Computed values

Compound	Space group	Case	experiment	Functional	Remark	Electron affinity [eV]
In4AlP3Sb2	I-4m2, tetragonal	(100) slab, film thickness 4.3 Å	-	r²SCAN	-	3.73
K4CdBi2	R-3m, rhombohedral	(11-20) slab, film thickness 15.2 Å	-	r²SCAN	-	2.64
beta-CsBiS2	P21/c, monoclinic	(001) slab, film thickness 3.6 Å	-	HSE06	-	1.92
In4AlPSb4	Imm2	(100) surface, 4.4 Å film	-	HISS	doubtful: this k-mesh is coarse for a metal	3.60
RbK2H2F	I4/mmm	(110) surface, 8.4 Å film	-	r²SCAN	-	0.35
ZnBr2	-	neutral antisite zinc on the bromine sublattice in a sheet, 36-atom supercell	-	r²SCAN	doubtful	4.39
ZnBi2O4	C2/m	(010) surface, 5.1 Å film	-	r²SCAN	-	3.07
Cu2O	P43212	(101) surface, 7.0 Å film	Cu2O (cuprite, Pn-3m): electron affinity = 3.1 eV (300 K, approximate value)	HSE06	doubtful: the cells may differ in a second way, such as a distortion that only some of them made, so their differences needn't come from the stated change	4.09
orthorhombic TlO4Cl	-	(001) slab, film thickness 11.2 Å	-	r²SCAN	-	2.25
Na2TlPS4	I-42m, tetragonal	(100) slab, film thickness 14.1 Å	-	LDA	-	3.56
GaGe2Sb	I-42d, tetragonal	(110) slab, film thickness 4.2 Å	-	r²SCAN	-	4.72
Ga5P2As2Sb	C2, monoclinic	(100) slab, film thickness 8.9 Å	-	TM	-	3.89
Ga3N2P	P31m, trigonal	(10-10) slab, film thickness 10.2 Å	-	HSE06	-	3.88
KHgTlTe	F-43m, cubic	(110) slab, film thickness 5.7 Å	-	HSE06	doubtful: the cells may differ in a second way, such as a distortion that only some of them made, so their differences needn't come from the stated change	2.22
CuCd2InS4	I-42m, tetragonal	(100) slab, film thickness 14.1 Å	-	HSE06	-	3.88
Cs2MoOF5	-	thin (100)-oriented layer, ~10 Å slab cut parallel to {110} of the cubic parent structure, with Cl occupying the outermost F sites	-	HSE12	-	3.53
Cd2ZnTe3	Cc	(010) surface, 13.5 Å film	-	WC	-	3.90
CaLaAsSe	R3m	(11-20) surface, 10.7 Å film	-	HSE06	-	2.88
LiC2HO2	P-1	(010) surface, 9.4 Å film	-	vdW-DF-C09	-	3.27
Rb2OsO4	I-42m, tetragonal	(101) slab, film thickness 5.1 Å	-	MS1	-	1.98
CdHgSeTe	R3m, rhombohedral	(11-20) slab, film thickness 6.7 Å	-	HSE06	-	4.09
RbAg3Te2	C2/m, monoclinic	(110) slab, film thickness 4.3 Å	-	HSE06	-	2.17
RaGa2Br6	R3	sheet, 4 layers	-	r2SCAN+D3(BJ)+SOC	doubtful	3.49
ZrTi2Se6	-	two-dimensional structure	-	HISS	doubtful	5.05